Calculated properties

compound & space group & method & result \\
\hline
SrMg2F6 & P-31m & vdW-DF-cx & stiffness matrix element C33 88.31 GPa; stiffness matrix element C44 43.16 GPa; Voigt-Reuss-Hill Poisson ratio ν$_{VRH}$ 0.305; longitudinal wave velocity of the polycrystalline aggregate 5.803 km s⁻¹; isotropic aggregate V$_S$ 3.071 km s⁻¹; Debye temperature from elastic wave velocities 424.8 K \\
tetragonal Be$_2$CdS$_3$ & I-4m2 & DFT (PBEsol) & stiffness matrix element C33 136.9 GPa; stiffness matrix element C44 46.49 GPa; Voigt-Reuss-Hill Poisson ratio ν$_{VRH}$ 0.294; longitudinal wave velocity of the polycrystalline aggregate 6.101 km s⁻¹; isotropic aggregate V$_S$ 3.296 km s⁻¹; Debye temperature from elastic wave velocities 424.0 K \\
Y4Si2N & I4/mmm & DFT (PBEsol) & stiffness matrix element C33 162.7 GPa; stiffness matrix element C44 34.77 GPa; Voigt-Reuss-Hill Poisson ratio ν$_{VRH}$ 0.266; longitudinal wave velocity of the polycrystalline aggregate 5.875 km s⁻¹; isotropic aggregate V$_S$ 3.320 km s⁻¹; Debye temperature from elastic wave velocities 392.6 K \\
ZrWSe2Te2 & P3m1 & rVV10 & stiffness matrix element C33 48.07 GPa; stiffness matrix element C44 16.43 GPa; Voigt-Reuss-Hill Poisson ratio ν$_{VRH}$ 0.246 \\
hexagonal CuAgNa$_2$Te$_2$ & P-6m2 & DFT (PBEsol) & stiffness matrix element C33 23.99 GPa; stiffness matrix element C44 9.72 GPa; Voigt-Reuss-Hill Poisson ratio ν$_{VRH}$ 0.294; longitudinal wave velocity of the polycrystalline aggregate 3.193 km s⁻¹; isotropic aggregate V$_S$ 1.726 km s⁻¹; Debye temperature from elastic wave velocities 196.9 K \\
trigonal SnMo$_2$S$_6$ & P-3m1 & rVV10 & stiffness matrix element C33 48.66 GPa; stiffness matrix element C44 14.66 GPa; Voigt-Reuss-Hill Poisson ratio ν$_{VRH}$ 0.238 \\
hexagonal Al$_5$NiY$_3$ & P-62m & DFT (PBEsol) & stiffness matrix element C33 140.2 GPa; stiffness matrix element C44 89.60 GPa; Voigt-Reuss-Hill Poisson ratio ν$_{VRH}$ 0.208; longitudinal wave velocity of the polycrystalline aggregate 6.295 km s⁻¹; isotropic aggregate V$_S$ 3.823 km s⁻¹; Debye temperature from elastic wave velocities 466.5 K \\
trigonal GaSnTlF$_6$ & P3 & rVV10 & stiffness matrix element C33 17.07 GPa; stiffness matrix element C44 14.49 GPa; Voigt-Reuss-Hill Poisson ratio ν$_{VRH}$ 0.269; longitudinal wave velocity of the polycrystalline aggregate 2.565 km s⁻¹; isotropic aggregate V$_S$ 1.442 km s⁻¹; Debye temperature from elastic wave velocities 188.4 K \\
trigonal B$_4$N$_2$PAs & P3m1 & DFT (PBEsol) & stiffness matrix element C33 620.0 GPa; stiffness matrix element C44 150.6 GPa; Voigt-Reuss-Hill Poisson ratio ν$_{VRH}$ 0.201; empirically estimated Vickers hardness 22.94 GPa; longitudinal wave velocity of the polycrystalline aggregate 10.02 km s⁻¹; isotropic aggregate V$_S$ 6.134 km s⁻¹ \\
tetragonal Ag$_2$Pb$_2$SeTeF$_2$ & P4mm & AM05 & stiffness matrix element C33 67.84 GPa; stiffness matrix element C44 29.90 GPa; Voigt-Reuss-Hill Poisson ratio ν$_{VRH}$ 0.336; longitudinal wave velocity of the polycrystalline aggregate 3.345 km s⁻¹; isotropic aggregate V$_S$ 1.663 km s⁻¹; Debye temperature from elastic wave velocities 201.8 K \\
tetragonal NiPtSi & P4$_2$/mmc & GAM & stiffness matrix element C33 260.6 GPa; stiffness matrix element C44 59.05 GPa; Voigt-Reuss-Hill Poisson ratio ν$_{VRH}$ 0.377; longitudinal wave velocity of the polycrystalline aggregate 4.760 km s⁻¹; isotropic aggregate V$_S$ 2.114 km s⁻¹; Debye temperature from elastic wave velocities 294.1 K \\
trigonal SnTaZrSe$_6$ & P3m1 & rVV10 & stiffness matrix element C33 44.47 GPa; stiffness matrix element C44 10.53 GPa; Voigt-Reuss-Hill Poisson ratio ν$_{VRH}$ 0.258 \\